First-principles data

Task: estimate the r2SCAN+rVV10 result for Ag2ScAlSe4 (Pmn2_1).
Answer: shear modulus 9.7 GPa, Young's modulus 27.1 GPa, Poisson ratio 0.40, density 4.90 g/cm³, hydrostatic bulk modulus 47.2 GPa and universal anisotropy index 0.44

Task: estimate the DFT-r2SCAN result for NbPt7 (C2/m).
Answer: shear modulus 92.8 GPa, Young's modulus 250 GPa, Poisson ratio 0.35, density 19.6 g/cm³, hydrostatic bulk modulus 269 GPa and universal anisotropy index 0.49

Task: estimate the DFT-r2SCAN result for TaIrB3 (Cmcm).
Answer: shear modulus 160 GPa, Young's modulus 412 GPa, Poisson ratio 0.29, density 14.1 g/cm³, hydrostatic bulk modulus 328 GPa and universal anisotropy index 0.07

Q: What does DFT-r2SCAN give for Ca5Al5Bi (P-6m2)?
A: The shear modulus is 24.7 GPa, the Young's modulus is 62.2 GPa, the Poisson ratio is 0.26, the density is 3.20 g/cm³, the hydrostatic bulk modulus is 43.3 GPa and the universal anisotropy index is 0.20.